DFT results

Q: What does DFT-r2SCAN give for orthorhombic CaMgPb (Pnma, No. 62)?
A: The enthalpy of formation is -0.6 eV/atom.

Task: estimate the r2SCAN+rVV10 result for tetragonal Sc$_6$Pt$_5$ (I4/mmm, No. 139).
Answer: enthalpy of formation -1.2 eV/atom

Task: estimate the DFT-r2SCAN result for orthorhombic Cs$_2$KAuGe$_4$ (Pmmn, No. 59).
Answer: enthalpy of formation -0.3 eV/atom

Task: estimate the r2SCAN+rVV10 result for monoclinic Ag$_{13}$Zn$_2$ (C2/m, No. 12).
Answer: enthalpy of formation 0.0 eV/atom

Q: What does r2SCAN+rVV10 give for La10Bi3Te3 (P-62m)?
A: The enthalpy of formation is -1.2 eV/atom.

Q: What does DFT-r2SCAN give for tetragonal Sc$_4$TiN$_5$ (I4/m, No. 87)?
A: The enthalpy of formation is -2.1 eV/atom.

Q: What does DFT-r2SCAN give for trigonal Mo$_2$In (P$\bar{3}$m1, No. 164)?
A: The enthalpy of formation is 0.2 eV/atom.

Task: estimate the DFT-r2SCAN result for rhombohedral GaSiSe (R$\bar{3}$m, No. 166).
Answer: enthalpy of formation -0.5 eV/atom

Task: estimate the DFT-r2SCAN result for tetragonal CuZn$_2$AlSe$_4$ (I$\bar{4}$2m, No. 121).
Answer: enthalpy of formation -0.8 eV/atom

Q: What does DFT-r2SCAN give for hexagonal NbMnSi (P$\bar{6}$2m, No. 189)?
A: The enthalpy of formation is -0.6 eV/atom.

Q: What does DFT-r2SCAN give for monoclinic lanthanum calcium oxyborate (Cm, No. 8)?
A: The enthalpy of formation is -3.2 eV/atom.

Task: estimate the r2SCAN+rVV10 result for rhombohedral Sb$_4$Se$_3$ (R$\bar{3}$m, No. 166).
Answer: enthalpy of formation -0.2 eV/atom

Task: estimate the DFT-r2SCAN result for BaPtAu (P-6m2).
Answer: enthalpy of formation -0.7 eV/atom

Task: estimate the DFT-r2SCAN result for rhombohedral ZnNiPt$_2$O$_6$ (R3, No. 146).
Answer: enthalpy of formation -0.9 eV/atom

Task: estimate the DFT-r2SCAN result for cubic La$_2$Pt$_2$O$_7$ (Fd$\bar{3}$m, No. 227).
Answer: enthalpy of formation -2.1 eV/atom

Q: What does DFT-PBEsol give for tetragonal Y$_4$Al$_2$N (I4/mmm, No. 139)?
A: The enthalpy of formation is -0.7 eV/atom.

Task: estimate the r2SCAN+rVV10 result for tetragonal Na$_2$HgF$_4$ (I4$_1$/amd, No. 141).
Answer: enthalpy of formation -2.4 eV/atom

Q: What does DFT-r2SCAN give for hexagonal cesium graphite (P6/mmm, No. 191)?
A: The enthalpy of formation is -0.1 eV/atom.
Experiment gives CsC8 (phase not stated) a formation enthalpy of -83.2 kJ/mol, or -0.0958 eV/atom.

Task: estimate the DFT-r2SCAN result for monoclinic Sc$_8$NiCu$_2$ (C2/m, No. 12).
Answer: enthalpy of formation -0.2 eV/atom

Q: What does DFT-r2SCAN give for orthorhombic ScMgCo$_4$B$_4$ (Cmmm, No. 65)?
A: The enthalpy of formation is -0.4 eV/atom.

Q: What does DFT-r2SCAN give for rhombohedral Tm$_2$GeTe (R$\bar{3}$m, No. 166)?
A: The enthalpy of formation is -1.4 eV/atom.

Q: What does r2SCAN+rVV10 give for Cu2HgSnSeS3 (Cm)?
A: The enthalpy of formation is -0.4 eV/atom.

Q: What does DFT-r2SCAN give for monoclinic Rb(O$_2$)$_3$ (C2/c, No. 15)?
A: The enthalpy of formation is -0.4 eV/atom.

Task: estimate the DFT-r2SCAN result for Ca2Fe2Ge2N (C2/m).
Answer: enthalpy of formation -0.6 eV/atom

Task: estimate the r2SCAN+rVV10 result for tetragonal AgCd$_2$AlSe$_4$ (I$\bar{4}$2m, No. 121).
Answer: enthalpy of formation -0.7 eV/atom

Q: What does DFT-r2SCAN give for tetragonal La$_4$BiTe$_3$ (I4/mmm, No. 139)?
A: The enthalpy of formation is -1.7 eV/atom.

Q: What does r2SCAN+rVV10 give for tetragonal MgCdZn$_2$O$_4$ (I$\bar{4}$2m, No. 121)?
A: The enthalpy of formation is -1.8 eV/atom.

Task: estimate the HSE06+D3 result for tetragonal USnO (P4/nmm, No. 129).
Answer: enthalpy of formation -2.0 eV/atom

Q: What does DFT-r2SCAN give for orthorhombic SrV$_2$O$_5$ (Pmmn, No. 59)?
A: The enthalpy of formation is -2.9 eV/atom.

Q: What does r2SCAN+rVV10 give for LaThSb2Te2 (P4/nmm)?
A: The enthalpy of formation is -1.4 eV/atom.

Q: What does DFT-r2SCAN give for orthorhombic Ca$_{24}$Mg$_7$SnO$_{32}$ (Fmmm, No. 69)?
A: The enthalpy of formation is -3.0 eV/atom.

Task: estimate the r2SCAN+rVV10 result for Ca2OSe (P4/nmm).
Answer: enthalpy of formation -2.7 eV/atom